Simulation summary

compound & space group & case & method & remark & result \\
\hline
trigonal NiCuAl$_{3}$ (11$\bar{2}$0) & #156 & 4.1 Å slab & DFT-LDA & doubtful: it includes the strain energy of another functional's geometry & surface energy per unit area 1.66 J m⁻² \\
hexagonal ZrSiC$_{2}$ & #186 & - & DFT (PBE) & doubtful: it includes the strain energy of another functional's geometry & ΔH$_{f}$ 0.00 eV atom⁻¹ \\
orthorhombic RuCoNiSi$_{6}$ & #44 & - & PET-OMat-S (machine-learned potential) & without LO-TO splitting & top zone-centre optical mode 363 cm^-1 \\
tetragonal Cs$_{2}$LiInCl$_{4}$ & #99 & Te atom occupying a Cl lattice site (Te$_{Cl}$) (next to 1 Li), sublattice concentration 1/16 & DFT (PBE) & doubtful: it includes the strain energy of another functional's geometry & substitution energy 3.64 eV \\
NiAuSn8 & C222 & (010) surface, 22.8 Å film & PET-OMat-S (machine-learned potential) & - & surface energy per unit area 0.29 J m⁻² \\
orthorhombic ScGaAl$_{2}$N$_{4}$ & #25 & - & DFT (PBEsol) & - & bulk modulus B$_{0}$ 234 GPa \\
monoclinic Pb$_{2}$Cd$_{3}$HgSe$_{2}$Te$_{4}$ & #8 & - & DFT (PBEsol) & - & direction-averaged hole mass m$_{h}$ (harmonic mean) 0.465 m₀; enthalpy of mixing ΔH$_{mix}$ from the Cm end members PbCd$_{2}$SeTe$_{2}$ and PbHg$_{2}$SeTe$_{2}$ -3.498 meV atom⁻¹ \\
rhombohedral SbVN$_{2}$Cl$_{2}$ & #160 & - & PBE+D3(BJ) & - & atomic volume 16.2 Å³ per atom \\
hexagonal InAl$_{3}$C$_{3}$ & #187 & N atom occupying a C lattice site (N$_{C}$) (4-fold site), sublattice concentration 1/12 & PET-OMAD-S (machine-learned potential) & - & substitution energy -3.00 eV \\
tetragonal YPd$_{2}$Sb$_{2}$ (100) & #129 & 6.7 Å slab & DFT (PBE) & - & calculated band gap E$_{g}$ 0.00 eV \\
orthorhombic Zr$_{3}$VN$_{4}$ & #65 & - & DFT (PBEsol) & - & calculated band gap E$_{g}$ 0.00 eV \\
KZnF$_{3}$ fluoroperovskite & - & Ag atom occupying a Zn lattice site (Ag$_{Zn}$), sublattice concentration 1/8 & DFT (PBE) & - & cell length a 4.168 Å; mean dopant-site bond length (CN = 6) 2.216 Å; lattice volume change on a per-atom basis 2.930 % \\